First-principles data

Compound, Space group, Functional, Remark, E_f [eV per atom]
SnSi₉ (tin silicide), I4̄, DFT (LDA), -, 0.04
intermetallic TiPdNiGa, F4̄3m, r2SCAN+rVV10, -, -0.58
Pd₄ZnGaP (palladium zinc gallium phosphide), P4/mmm, PET-OMat-S (machine-learned potential), -, -0.49
MgZnSe2, I-42d, PBEsol+D3, -, -0.90
Ba4Tl3InSb4, Cm, hybrid DFT (HSE06), doubtful: it includes the strain energy of another functional's geometry, -0.79
In₂Al₄Se₅S, Cm, r2SCAN+D3(BJ), -, -0.77
intermetallic Au₂Ag₃, C2/m, DFT (r2SCAN), -, -0.07
ZrTaV₂Ge₂ (zirconium tantalum vanadium germanide), P4mm, hybrid DFT (HSE06), doubtful: it includes the strain energy of another functional's geometry, -0.68
intermetallic BaSr, Pmmn, PET-OMAD-S (machine-learned potential), -, 0.01
VRuRhPt, Pmmm, DFT (LDA), -, -0.37
Cu₃S (copper sulfide), Cmcm, DFT-PBEsol, -, 0.06
TaNbMo₂P₄ (tantalum niobium molybdenum phosphide), Pmm2, r2SCAN+SOC, -, -0.86
BaSr₂In₃Sn₃H₃, R3, DFT (LDA), -, -0.52
HfZr3Ru4Sb4, P-43m, PET-MAD-S 1.6 (machine-learned potential), -, -0.64
Pb₂Sn₂SeTe₃, R3m, MS-PBEl, doubtful: it includes the strain energy of another functional's geometry, -0.33
intermetallic NiIn₂, Fm3̄m, SevenNet-l3i5 (machine-learned potential), -, -0.11
intermetallic Y₂PdNiAl₄, Amm2, LAK, doubtful: it includes the strain energy of another functional's geometry, -0.70
MgLu₂SiO₆, I4/m, DFT-PBEsol, -, -3.13
K6Au2SeS3, R3, WC, doubtful: it includes the strain energy of another functional's geometry, -0.96
VMoN (vanadium molybdenum nitride), P31m, DFT (r2SCAN), -, -0.71
CsBeAs, P-6m2, DFT (r2SCAN), -, -0.47
Zr₂SSeTe₂, P3m1, HSE06+D3(BJ), -, -1.19
intermetallic Ti₃ZnAl₂, Cmmm, DFT (LDA), -, -0.37
Ag2CdPbO4, I-42m, DFT (r2SCAN), -, -0.59